{"compound": "AgMnTaS4", "space_group": "Imma", "method": "DFT (r2SCAN)", "elastic constant (C11) [GPa]": 121, "elastic constant (C12) [GPa]": 44.0, "elastic constant (C13) [GPa]": 49.7, "elastic constant (C22) [GPa]": 94.6, "elastic constant (C23) [GPa]": 65.6, "elastic constant (C33) [GPa]": 86.8}
{"compound": "AlCo₃Mn₅Nb₃", "space_group": "P3m1", "method": "DFT (r2SCAN)", "elastic constant (C11) [GPa]": 271, "elastic constant (C12) [GPa]": 71.2, "elastic constant (C13) [GPa]": 71.2, "elastic constant (C33) [GPa]": 320, "elastic constant (C44) [GPa]": 75.4, "elastic constant (C14) [GPa]": -0.1}